First-principles data

HISS gives the (110) facet of CuRh4Hf5 (#123) (6.9 Å film) (remark: doubtful: it includes the strain energy of another functional's geometry) a surface energy of 1.59 J/m².
r²SCAN predicts that a (101) surface slab of ZnPtTi4 (about 9 Å thick, with Nb for the outermost Ti) has a work function of 3.60 eV.
HSE gives a neutral Te vacancy (V_Te) (site 2 of 3) in Zn5HgTe6 (#115) (24-atom cell) a computed widest gap near the Fermi level of 1.619 eV and a computed gap between filled and empty levels of 1.619 eV.
OFR2 predicts that Si substituting for Sb (site 2 of 2) in Ga2Al2As3Sb (Cm) (1 in 6) (remark: doubtful: it includes the strain energy of another functional's geometry) has a substitution energy of 0.47 eV.
DFT-LDA predicts that ScTa6Nb2 (Immm) (remark: doubtful: it includes the strain energy of another functional's geometry) has an energy of mixing from ScNb8 and ScTa8 in the I4/mmm structure of 5.394 meV/atom.
rev-vdW-DF2 gives NaLiTe (P-62m) an energy of formation of -1.00 eV per atom.
GGA-PBEsol predicts that TlRuTeO6 (#149) has a density of states within about 0.2 eV of the Fermi level of 0.335 states/eV per atom, a spin polarisation near the Fermi level of -37.85 %, a shear modulus (Hill average) of 31.78 GPa, a Young's modulus (Hill average) of 76.61 GPa, an elastic constant C11 of 202.5 GPa and an elastic constant C12 of 90.61 GPa.
DFT-LDA gives Ga2NiRhLa (#129) (remark: doubtful: it includes the strain energy of another functional's geometry) an energy of formation of -0.70 eV per atom.
HSE gives the (110) facet of AgV2O6 (#2) (9.9 Å film) a largest spin moment on one atom of 0.542 μB.
GGA-PBEsol predicts that Cd substituting for Au in Au3NbTe4 (P-43m) (1 in 12) has a substitution energy of 0.64 eV.
HSE12s gives a (010) film of InAuZrTe3 (about 8 Å thick (on the ordered crystal's own axes), with Hg for the outermost In) a work function of 5.42 eV.
TASK gives a neutral Ga-on-Pt antisite defect (Ga_Pt) in GaPt2Ti3 (#123) (24-atom cell) a density of states within about 0.4 eV of the Fermi level of 0.816 states/eV per atom.
r²SCAN predicts that PtSeTe (#11) has a density of states within about 0.2 eV of the Fermi level of 0.313 states/eV per atom.
GGA-PBEsol predicts that Ga7LiNb10 (#1) (middle pair) (remark: doubtful: the cells may differ in a second way, such as a distortion that only some of them made, so their differences needn't come from the stated change) has an interaction energy of the pair (negative for attraction) of -0.008 eV.
rVV10 predicts that Li2IrBr6 (P-31m) has a bulk modulus of 20 GPa.
GGA-PBEsol gives a Ta atom occupying a Cu lattice site (Ta_Cu) in 2H-AlCuO2 (25% Ta) (remark: doubtful: differences from other cells or methods may come from unequal k-meshes, smearings or other settings) a largest spin moment on one atom of 0.149 μB.
PET-OMat-S+D3(BJ) (machine-learned potential) predicts that CdPSe2S (C2/m) has an energy of formation of -0.37 eV per atom.
DFT-LDA gives La2Pt2Mg (P4/mbm) a density of states within about 0.4 eV of the Fermi level of 0.691 states/eV per atom, a shear modulus (Hill average) of 29.56 GPa, a Young's modulus (Hill average) of 79.86 GPa, an elastic constant C11 of 109.5 GPa, an elastic constant C12 of 70.19 GPa and an elastic constant C13 of 79.02 GPa.
GGA-PBEsol gives In2Au3Sb (#63) a density of states within about 0.4 eV of the Fermi level of 0.370 states/eV per atom, a shear modulus (Hill average) of 20.86 GPa, a Young's modulus (Hill average) of 58.14 GPa, a Poisson's ratio (Hill average) of 0.394, a longitudinal speed of sound in a polycrystal of 3.186 km/s and a transverse speed of sound in a polycrystal of 1.334 km/s.
WC predicts that the (001) surface of Sr4RhPt (C2/c) (11.1 Å film) (remark: doubtful: it includes the strain energy of another functional's geometry) has a surface energy of 0.85 J/m².
N12 gives the (110) surface of Ag2Sn3Se8 (C2/m) (13.0 Å film) an ionization potential of 5.01 eV.
MVS gives the (110) surface of Te (Pm-3m) (11.1 Å film) a work function of 4.86 eV. Experiment gives Te (P3121) a work function of 4.7 eV (contact potential).
r²SCAN gives the (100) facet of Pd7ScGe2 (#139) (4.0 Å film) (remark: doubtful) a density of states within about 0.2 eV of the Fermi level of 0.411 states/eV per atom.
HISS gives the (11-20) facet of AlNb4SiC2 (#187) (6.3 Å film) (remark: doubtful: it includes the strain energy of another functional's geometry) a surface energy of 2.74 J/m².